[GGA-PBEsol] SnGeSiO6 (P312): mean electron mass = 0.26 electron masses
[BLYP] cubic CsCdCl3, under biaxial strain of +3% in the (001) plane (remark: without LO-TO splitting): top optical phonon = 211 cm⁻¹
[rVV10] H2AlCl5 (P1): shear modulus (Hill average) = 4.98 GPa, Young's modulus (Hill average) = 12.47 GPa, Poisson's ratio (Hill average) = 0.254
[HSE] Al2CO (P-4m2), under biaxial strain of +1% in the (001) plane: calculated smallest direct gap = 2.457 eV
[r²SCAN] Ta2NbSi2 (P4/mbm) (remark: without LO-TO splitting): top optical phonon = 477 cm⁻¹
[GGA-PBEsol] Mg2La3In (P4/mmm): resistivity times mean free path, ρλ (along c) = 16.84 10⁻¹⁶ Ω m², Poisson's ratio (Hill average) = 0.284, longitudinal speed of sound in a polycrystal = 3.493 km/s, transverse speed of sound in a polycrystal = 1.917 km/s, elastic Debye temperature = 205.2 K
[GGA-PBEsol] RaPbWO6 (P312): static permittivity = 24
[rVV10] Ti4S5Te3 (P3m1), ε_[11-20] = -1.2%, uniaxial: density of states within about 0.4 eV of the Fermi level = 0.552 states/eV per atom, energy relative to the unstrained cell = 0.843 meV/atom, uniaxial stress, positive in tension = -0.914 GPa